Calculated properties

We ran MACE-MPA-0 (machine-learned potential) on NbTaSr2O7 in Cm and found that its bulk modulus is 70 GPa.
When ZnCd3Se2Te2 in Amm2 is calculated with DFT-PBEsol, the bulk modulus is 48 GPa.
When InZn2Lu in Fm-3m is calculated with DFT-PBEsol, the bulk modulus is 73 GPa.
When Fe3CuNi2Ge2 in Fmmm is calculated with PET-OMat-S (machine-learned potential), the bulk modulus is 140 GPa.